Simulation summary

## Ag4Zn5Al (space group P4/mmm, #123), (110) face, 3.9 Å film
DFT (r2SCAN) results
remark: doubtful: the k-mesh, or the interpolation on it, may be too coarse
⟨d_NN⟩: 2.727 angstrom
slab thickness between the outermost nuclei: 2.077 angstrom
minimum interatomic distance: 2.677 angstrom

## Ti3MoCo2 (space group P4/mmm, #123), (101) face, 5.7 Å film
DFT (r2SCAN) results
⟨d_NN⟩: 2.437 angstrom
slab thickness between the outermost nuclei: 4.516 angstrom
minimum interatomic distance: 2.368 angstrom

## TiAl (space group I4_1/amd, #141), (001) face, 8.7 Å film
DFT (r2SCAN) results
⟨d_NN⟩: 2.717 angstrom
slab thickness between the outermost nuclei: 6.509 angstrom
minimum interatomic distance: 2.716 angstrom

## PbSbO2I (space group P2_1/m, #11), (010) face, 10.6 Å film
DFT-PBEsol results
⟨d_NN⟩: 2.314 angstrom
slab thickness between the outermost nuclei: 8.302 angstrom
minimum interatomic distance: 1.976 angstrom

## SrRu2GeAs (space group I4mm, #107), (100) face, 6.3 Å film
DFT (r2SCAN) results
⟨d_NN⟩: 2.576 angstrom
slab thickness between the outermost nuclei: 4.561 angstrom
minimum interatomic distance: 2.369 angstrom

## CoNiGe (space group P-62m, #189), (10-10) face, 22.8 Å film
DFT (r2SCAN) results
⟨d_NN⟩: 2.384 angstrom
slab thickness between the outermost nuclei: 21.28 angstrom
minimum interatomic distance: 2.334 angstrom

## ZnPbF6 (space group R-3), (10-10) surface, 7.6 Å film
DFT-PBEsol results
⟨d_NN⟩: 1.978 angstrom
slab thickness between the outermost nuclei: 8.742 angstrom
minimum interatomic distance: 1.757 angstrom

## ScAl5N6 (space group P31m, #157), (10-10) face, 14.3 Å film
hybrid DFT (HSE06) results
⟨d_NN⟩: 1.867 angstrom
slab thickness between the outermost nuclei: 13.01 angstrom
minimum interatomic distance: 1.772 angstrom

## RhSn4 (space group P4/nbm, #125), (100) face, 12.6 Å film
DFT (r2SCAN) results
⟨d_NN⟩: 2.657 angstrom
slab thickness between the outermost nuclei: 11.89 angstrom
minimum interatomic distance: 2.577 angstrom

## MgMnAu2, slab model of the (110) surface, about 9 Å thick, with Al for the outermost Mg
DFT-PBEsol results
⟨d_NN⟩: 2.720 angstrom
vertical height h between the lowest and highest atoms: 6.746 angstrom
separation between a replacement atom and the closest atom in the rest of the thin film: 2.682 angstrom

## WMo8 (space group I4/mmm, #139), (100) face, 9.4 Å film
DFT (r2SCAN) results
⟨d_NN⟩: 2.635 angstrom
slab thickness between the outermost nuclei: 7.564 angstrom
minimum interatomic distance: 2.607 angstrom

## TbB2, slab model of the (11-20) surface, about 8 Å thick, with Lu for the outermost Tb
DFT-PBEsol results
⟨d_NN⟩: 2.018 angstrom
vertical height h between the lowest and highest atoms: 6.566 angstrom
separation between a replacement atom and the closest atom in the rest of the thin film: 2.684 angstrom